Formula & Space group & Case & Functional & Remark & Result \\
\hline
monoclinic HfO$_2$ & P2$_1$/c & N$_\text{i}$ defect, charge 0, spin 1/2, about C1 symmetry, nucleus: O with 3 Hf at 2.04 to 2.10 Å, 3.7 Å from the atom with the most spin & DD-PBE0 on HSE06 geometries & - & isotropic ¹⁷O hyperfine constant A$_{iso}$ -1.93 MHz; A$_{dip}$(¹⁷O) (A∥ = A$_{iso}$ + 2A_dip) -1.23 MHz; ¹⁷O quadrupole coupling constant -1.03 MHz; spin-up minus spin-down electron count in the atom's Voronoi cell 0.006 electrons \\
sinoite (Si$_2$N$_2$O) & - & nearest-neighbor C$_\text{N}$–v$_\text{N}$ pair, charge +3, spin 1/2, about C1 symmetry, nucleus: O with 2 Si at 1.62 to 1.63 Å, 2.79 Å from the atom with the most spin & PBEsol on HSE06 geometries & - & isotropic ¹⁷O hyperfine constant A$_{iso}$ -3.49 MHz; A$_{dip}$(¹⁷O) (A∥ = A$_{iso}$ + 2A_dip) -5.35 MHz; ¹⁷O quadrupole coupling constant -4.83 MHz; spin-up minus spin-down electron count in the atom's Voronoi cell 0.032 electrons \\
α-quartz SiO2 & P3221 & P on Si's site next to a vacancy of Si, charge 0, spin 1/2, about C1 symmetry, nucleus: O with 1 O at 1.33 Å and 1 Si at 1.69 Å, part of the defect, 1.33 Å from the atom with the most spin & HSE & - & isotropic ¹⁷O hyperfine constant A$_{iso}$ -25.4 MHz; A$_{dip}$(¹⁷O) (A∥ = A$_{iso}$ + 2A_dip) -48.9 MHz; ¹⁷O quadrupole coupling constant -12.9 MHz; EFG asymmetry (V$_{xx}$ − V$_{yy}$)/V$_{zz}$ 0.22; spin-up minus spin-down electron count in the atom's Voronoi cell 0.257 electrons; s-projected spin magnetization within the atom's PAW sphere 0.004 electrons \\
anatase TiO$_2$ & I4$_1$/amd & Cu$_\text{Ti}$ defect, charge -1, spin 1, about D2d symmetry, nucleus: O with 2 Ti at 1.88 to 1.94 Å and 1 Cu at 1.96 Å, 1.96 Å from the atom with the most spin, mean of 4 alike & PBEsol on HSE06 geometries & - & isotropic ¹⁷O hyperfine constant A$_{iso}$ -30.0 MHz; A$_{dip}$(¹⁷O) (A∥ = A$_{iso}$ + 2A_dip) -10.2 MHz; ¹⁷O quadrupole coupling constant -3.56 MHz; spin-up minus spin-down electron count in the atom's Voronoi cell 0.128 electrons \\
theta-Al2O3 & C2/m & vacancy of Al next to a vacancy of O, charge +2, spin 3/2, on the Al site with 4 O at a mean 1.77 Å and the O site with 3 Al at a mean 1.83 Å, about Cs symmetry, nucleus: O with 3 Al at 1.79 to 1.94 Å, 4.77 Å from the atom with the most spin, mean of 2 alike & r²SCAN on HSE06 geometries & the ground state is unsure; in a test radical the isotropic part was over 25% off the all-electron value & isotropic ¹⁷O hyperfine constant A$_{iso}$ -19.3 MHz; A$_{dip}$(¹⁷O) (A∥ = A$_{iso}$ + 2A_dip) -22.7 MHz \\
wurtzite ZnO & P63mc & vacancy of Zn next to interstitial H, charge +1, spin 1, about Cs symmetry, nucleus: O with 3 Zn at 2.01 to 2.02 Å, with the most spin, mean of 2 alike & DD-PBE0 on HSE06 geometries & - & isotropic ¹⁷O hyperfine constant A$_{iso}$ -24.6 MHz; A$_{dip}$(¹⁷O) (A∥ = A$_{iso}$ + 2A_dip) -60.7 MHz; ¹⁷O quadrupole coupling constant -12.9 MHz; spin-up minus spin-down electron count in the atom's Voronoi cell 0.826 electrons \\
MgO & Fm-3m & C$_\text{O}$ defect, charge -1, spin 1/2, about D3d symmetry, nucleus: O with 6 Mg at 2.04 to 2.14 Å, 3.07 Å from the atom with the most spin, mean of 6 alike & HSE & - & isotropic ¹⁷O hyperfine constant A$_{iso}$ 2.91 MHz; A$_{dip}$(¹⁷O) (A∥ = A$_{iso}$ + 2A_dip) 0.07 MHz; ¹⁷O quadrupole coupling constant 0.86 MHz; EFG asymmetry (V$_{xx}$ − V$_{yy}$)/V$_{zz}$ 0.25; spin-up minus spin-down electron count in the atom's Voronoi cell -0.002 electrons; p-projected spin magnetization within the atom's PAW sphere -0.001 electrons \\
cubic Y$_2$O$_3$ & Ia-3 & v$_\text{Y}$ defect, charge +1, spin 1, on the Y site with 6 O at a mean 2.28 Å, about C1 symmetry, nucleus: O with 1 O at 1.32 Å and 2 Y at 2.58 to 2.62 Å, 3.84 Å from the atom with the most spin, mean of 2 alike & HSE & the state is in doubt & isotropic ¹⁷O hyperfine constant A$_{iso}$ -23.3 MHz; A$_{dip}$(¹⁷O) (A∥ = A$_{iso}$ + 2A_dip) -42.1 MHz; spin-up minus spin-down electron count in the atom's Voronoi cell 0.481 electrons; s-projected spin magnetization within the atom's PAW sphere 0.009 electrons; p-projected spin magnetization within the atom's PAW sphere 0.397 electrons \\
hexagonal La$_2$O$_3$ & - & v$_\text{La}$ defect, charge 0, spin 1/2, about C1 symmetry, nucleus: O with 1 O at 1.33 Å and 2 La at 2.63 to 2.84 Å, part of the defect and with the most spin & PBEsol on HSE06 geometries & a lower, rearranged state exists; the state is in doubt & isotropic ¹⁷O hyperfine constant A$_{iso}$ -17.2 MHz; A$_{dip}$(¹⁷O) (A∥ = A$_{iso}$ + 2A_dip) -80.4 MHz; ¹⁷O quadrupole coupling constant 15.1 MHz; spin-up minus spin-down electron count in the atom's Voronoi cell 0.484 electrons \\
InGaZnO$_4$ & P2/m & nearest-neighbor Li$_\text{Zn}$–N$_\text{O}$ pair, Ga and Zn ordered in rows, charge +3, spin 1/2, on the O site with 2 Ga and 2 Zn at a mean 1.99 Å, about C1 symmetry, nucleus: O with 1 N at 1.38 Å and 2 Ga at 2.00 to 2.11 Å, 1.38 Å from the atom with the most spin & DD-PBE0 on HSE06 geometries & - & isotropic ¹⁷O hyperfine constant A$_{iso}$ -11.6 MHz; A$_{dip}$(¹⁷O) (A∥ = A$_{iso}$ + 2A_dip) -20.1 MHz; ¹⁷O quadrupole coupling constant -12.1 MHz; spin-up minus spin-down electron count in the atom's Voronoi cell 0.102 electrons \\
HfZrO$_4$ & Pc & Cu$_\text{Hf}$ defect, polar orthorhombic phase, Hf and Zr in alternate (001) planes, charge 0, spin 3/2, about C1 symmetry, nucleus: O with 1 Cu at 2.05 Å, 2 Zr at 2.13 to 2.33 Å and 1 Hf at 2.24 Å, 2.05 Å from the atom with the most spin & r²SCAN on HSE06 geometries & a lower, rearranged state exists; in a test radical the isotropic part was over 25% off the all-electron value & isotropic ¹⁷O hyperfine constant A$_{iso}$ -17.7 MHz; A$_{dip}$(¹⁷O) (A∥ = A$_{iso}$ + 2A_dip) -8.46 MHz \\
c-In$_2$O$_3$ & - & S$_\text{O}$ defect, charge +1, spin 1/2, about C1 symmetry, nucleus: O with 4 In at 2.23 to 2.34 Å and 1 S at 2.38 Å, 2.38 Å from the atom with the most spin & PBEsol on HSE06 geometries & this charge is never the stable one & isotropic ¹⁷O hyperfine constant A$_{iso}$ -67.5 MHz; A$_{dip}$(¹⁷O) (A∥ = A$_{iso}$ + 2A_dip) -52.8 MHz; ¹⁷O quadrupole coupling constant -4.42 MHz; spin-up minus spin-down electron count in the atom's Voronoi cell 0.339 electrons \\
monoclinic ZrO$_2$ & - & Si$_\text{Zr}$ defect, charge -1, spin 1/2, about C1 symmetry, nucleus: O with 1 Si at 1.67 Å and 2 Zr at 2.12 to 2.20 Å, 1.67 Å from the atom with the most spin & HSE & - & isotropic ¹⁷O hyperfine constant A$_{iso}$ -50.8 MHz; A$_{dip}$(¹⁷O) (A∥ = A$_{iso}$ + 2A_dip) -9.40 MHz; ¹⁷O quadrupole coupling constant -2.88 MHz; EFG asymmetry (V$_{xx}$ − V$_{yy}$)/V$_{zz}$ 0.56; spin-up minus spin-down electron count in the atom's Voronoi cell 0.056 electrons; s-projected spin magnetization within the atom's PAW sphere 0.006 electrons \\
β-Ga$_2$O$_3$ & - & nearest-neighbor Mg$_\text{Ga}$–v$_\text{O}$ pair, charge 0, spin 1/2, on the O site with 3 Ga at a mean 1.91 Å and the Ga site with 6 O at a mean 2.00 Å, about C1 symmetry, nucleus: O with 4 Ga at 1.87 to 2.07 Å, 1.87 Å from the atom with the most spin & HSE & this charge is never the stable one & isotropic ¹⁷O hyperfine constant A$_{iso}$ -35.4 MHz; A$_{dip}$(¹⁷O) (A∥ = A$_{iso}$ + 2A_dip) -6.81 MHz; ¹⁷O quadrupole coupling constant -2.46 MHz; EFG asymmetry (V$_{xx}$ − V$_{yy}$)/V$_{zz}$ 0.07; spin-up minus spin-down electron count in the atom's Voronoi cell 0.041 electrons; s-projected spin magnetization within the atom's PAW sphere 0.004 electrons \\
tetragonal SrTiO3 & I4/mcm & Cu on Ti's site, charge -1, spin 1, about C1 symmetry, nucleus: O with 1 Ti at 1.93 Å, 1 Cu at 1.97 Å and 4 Sr at 2.68 to 2.75 Å, 1.97 Å from the atom with the most spin, mean of 3 alike & PBEsol on HSE06 geometries & some of the distortion may be the host's own & isotropic ¹⁷O hyperfine constant A$_{iso}$ -24.9 MHz; A$_{dip}$(¹⁷O) (A∥ = A$_{iso}$ + 2A_dip) -12.9 MHz; ¹⁷O quadrupole coupling constant -4.34 MHz; spin-up minus spin-down electron count in the atom's Voronoi cell 0.158 electrons \\
rutile SnO$_2$ & P4$_2$/mnm & Ga$_\text{Sn}$ defect, charge +1, spin 1, about C2v symmetry, nucleus: O with 1 Ga at 1.98 Å and 2 Sn at 2.09 Å, 2.8 Å from the atom with the most spin, mean of 2 alike & HSE & - & isotropic ¹⁷O hyperfine constant A$_{iso}$ -3.30 MHz; A$_{dip}$(¹⁷O) (A∥ = A$_{iso}$ + 2A_dip) -2.91 MHz; ¹⁷O quadrupole coupling constant 6.37 MHz; EFG asymmetry (V$_{xx}$ − V$_{yy}$)/V$_{zz}$ 0.15; spin-up minus spin-down electron count in the atom's Voronoi cell 0.047 electrons; s-projected spin magnetization within the atom's PAW sphere 0.001 electrons \\